First-principles data

Sr₃As₈P₆ (P2₁/c) by r2SCAN+rVV10 -> frequency of the lowest Γ-point optical mode 33 cm-1, ω_max(Γ) with LO–TO splitting 378 cm-1
LuOF (R-3m) by r2SCAN+rVV10 -> frequency of the lowest Γ-point optical mode 96 cm-1, ω_max(Γ) with LO–TO splitting 619 cm-1, minimum principal static dielectric constant ε_s,min 6.65
SbAsO₃ (Cc) by r2SCAN+rVV10 -> frequency of the lowest Γ-point optical mode 53 cm-1, ω_max(Γ) with LO–TO splitting 807 cm-1
lead tin fluoride (Pb₂SnF₆) (P2₁/m) by r2SCAN+rVV10 -> frequency of the lowest Γ-point optical mode 18 cm-1, ω_max(Γ) with LO–TO splitting 450 cm-1
Tl₂GeI₄ (P2₁2₁2) by r2SCAN+rVV10 -> frequency of the lowest Γ-point optical mode 19 cm-1, ω_max(Γ) with LO–TO splitting 155 cm-1
NaSi₅BO₁₂ (P2₁) by r2SCAN+rVV10 -> frequency of the lowest Γ-point optical mode 26 cm-1, ω_max(Γ) with LO–TO splitting 1224 cm-1
alpha-bismuth triselenide by r2SCAN+D4 -> frequency of the lowest Γ-point optical mode 39 cm-1, ω_max(Γ) with LO–TO splitting 183 cm-1, mean infrared-active phonon frequency 76 cm-1
dilithium metasilicate (Cmc2₁) by r2SCAN+rVV10 -> frequency of the lowest Γ-point optical mode 210 cm-1, ω_max(Γ) with LO–TO splitting 1151 cm-1
Cd₂P₃I (C2/c) by r2SCAN+rVV10 -> frequency of the lowest Γ-point optical mode 37 cm-1, ω_max(Γ) with LO–TO splitting 465 cm-1, mean infrared-active phonon frequency 67 cm-1
TlC₂O₂ (Fmmm) by r2SCAN+rVV10 -> frequency of the lowest Γ-point optical mode -75 cm-1, ω_max(Γ) with LO–TO splitting 1799 cm-1
LiPO3 (R-3) by r2SCAN+rVV10 -> frequency of the lowest Γ-point optical mode 53 cm-1, ω_max(Γ) with LO–TO splitting 1317 cm-1
As₂Te₂Se (R3̄m) by r2SCAN+D4 -> frequency of the lowest Γ-point optical mode 51 cm-1, ω_max(Γ) with LO–TO splitting 224 cm-1
thallium lutetium copper telluride (TlLu₂CuTe₄) (R3m) by r2SCAN+rVV10 -> frequency of the lowest Γ-point optical mode 29 cm-1, maximum phonon frequency ω_max 188 cm-1
TlLu(SO₄)₂ (P3̄) by r2SCAN+rVV10 -> frequency of the lowest Γ-point optical mode 38 cm-1, ω_max(Γ) with LO–TO splitting 1275 cm-1
potassium titanium sulfide (K₂TiS₃) (C2/c) by r2SCAN+rVV10 -> frequency of the lowest Γ-point optical mode 54 cm-1, ω_max(Γ) with LO–TO splitting 501 cm-1
lanthanum lutetium tungsten nitride (LaLuW₂N₆) (Pc) by r2SCAN+rVV10 -> frequency of the lowest Γ-point optical mode 74 cm-1, ω_max(Γ) with LO–TO splitting 979 cm-1
bismuth tin telluride (Bi₂SnTe₄) (R3̄m) by r2SCAN+rVV10 -> frequency of the lowest Γ-point optical mode 29 cm-1, ω_max(Γ) with LO–TO splitting 143 cm-1, mean infrared-active phonon frequency 57 cm-1
NaAcRh₄ intermetallic (F4̄3m) by DFT-r2SCAN -> frequency of the lowest Γ-point optical mode 75 cm-1, frequency of the highest optical mode at q = 0 neglecting LO–TO splitting 234 cm-1
LiAl(BF₄)F₃ (R3) by r2SCAN+rVV10 -> frequency of the lowest Γ-point optical mode 83 cm-1, ω_max(Γ) with LO–TO splitting 1211 cm-1
Pb₂HgO₂Br₂ (C2/m) by r2SCAN+rVV10 -> frequency of the lowest Γ-point optical mode 52 cm-1, ω_max(Γ) with LO–TO splitting 580 cm-1, minimum principal static dielectric constant ε_s,min 15.54
ThSiTe (I4/mmm) by r2SCAN+rVV10 -> frequency of the lowest Γ-point optical mode -203 cm-1, frequency of the highest optical mode at q = 0 neglecting LO–TO splitting 304 cm-1
tellurium(IV) oxide (P2₁/c) by r2SCAN+D4 -> frequency of the lowest Γ-point optical mode 28 cm-1, ω_max(Γ) with LO–TO splitting 794 cm-1, minimum principal static dielectric constant ε_s,min 13.20
calcium cadmium phosphide (Ca₂CdP₂) (Cmc2₁) by r2SCAN+rVV10 -> frequency of the lowest Γ-point optical mode 85 cm-1, ω_max(Γ) with LO–TO splitting 347 cm-1, mean infrared-active phonon frequency 184 cm-1
potassium mercury phosphide (K₄HgP₂) (R3̄m) by r2SCAN+rVV10 -> frequency of the lowest Γ-point optical mode 52 cm-1, ω_max(Γ) with LO–TO splitting 365 cm-1